First-principles data

O-vacancy–2H complex near the interface of an amorphous Al2O3 overlayer on monolayer MoS2, 1.5 Å from interface 1 on the amorphous Al2O3 side by r2SCAN+rVV10 (remark: one site in one model; includes a wider rearrangement of the stack; a lower structure may be missing; the passivant doesn't stay bonded at the defect; an unsure charge correction; not checked against measurements) -> binding energy (positive if bound) relative to 2 separate atoms of interstitial H 6.5 Å into the amorphous Al2O3 (Fermi level at the VBM of monolayer MoS2) -0.36 eV, binding energy (positive if bound) relative to 2 separate atoms of interstitial H 6.5 Å into the amorphous Al2O3 (Fermi level at mid-gap of monolayer MoS2) -0.36 eV